Computed values

Formula; Symmetry; System; Theory; Remark; E_vac − E_CBM [eV]
orthorhombic Si2GeSn; Ama2; (100) surface, slab thickness 12.1 Å, H-passivated; HSE; -; 3.46
trigonal InAl3P2Sb2; P3m1; (11-20) surface, t_film = 10.4 Å; LDA; -; 4.13
HfPtS3Se; -; P_Se in a sheet, P doping level: 25%; LDA; doubtful; 5.83
tetragonal Mg3BN3 (magnesium boron nitride); P4/mmm; (110) surface, t_film = 8.7 Å; r²SCAN; -; 2.92